Calculated properties

Q: What does PBEsol on HSE06 geometries give for a nearest-neighbor N_{O}–N_{O} pair in hexagonal La2O3 in P-3m1, trigonal (charge +3, spin 1/2, on the O site with 4 La at a mean 2.39 Å and the O site with 4 La at a mean 2.39 Å, about Ci symmetry, nucleus: La with 6 O at 2.35 to 3.04 Å and 2 N at 2.58 to 2.61 Å, 2.58 Å from the atom with the most spin, mean of 2 alike) (remark: the isotropic part lacks core polarization)?
A: The A_iso(¹³⁹La) is -30.0 MHz and the ¹³⁹La dipolar hyperfine term A_dip (A∥ = A_iso + 2A_dip) is 8.76 MHz.

Q: What does DD-PBE0 on HSE06 geometries give for La on Al's site next to La on Al's site in α-Al2O3 in R-3c (charge -1, spin 1/2, about C1 symmetry, nucleus: La with 9 O at 2.17 to 3.02 Å, part of the defect, 3.29 Å from the atom with the most spin) (remark: hardly checked against measurements for such a metal; the orbital term is left out, and may be large; the isotropic part lacks core polarization)?
A: The A_iso(¹³⁹La) is 211 MHz and the ¹³⁹La dipolar hyperfine term A_dip (A∥ = A_iso + 2A_dip) is 33.8 MHz.

Q: What does r2SCAN on HSE06 geometries give for La_{Hf} in hafnon (HfSiO4) (charge +1, spin 1, about C1 symmetry, nucleus: La with 8 O at 2.31 to 2.46 Å, part of the defect, 4.84 Å from the atom with the most spin) (remark: the defect's images may have set the spin's place; the isotropic part lacks core polarization)?
A: The A_iso(¹³⁹La) is 16.8 MHz and the ¹³⁹La dipolar hyperfine term A_dip (A∥ = A_iso + 2A_dip) is -6.30 MHz.

Task: estimate the PBEsol on HSE06 geometries result for Ga on Zr's site next to La on Zr's site in monoclinic ZrO2 in P21/c (charge -1, spin 1/2, about C1 symmetry, nucleus: La with 7 O at 2.24 to 2.52 Å, part of the defect, 4.44 Å from the atom with the most spin) (remark: this charge is never the stable one; the isotropic part lacks core polarization).
Answer: A_iso(¹³⁹La) 82.1 MHz and ¹³⁹La dipolar hyperfine term A_dip (A∥ = A_iso + 2A_dip) 24.4 MHz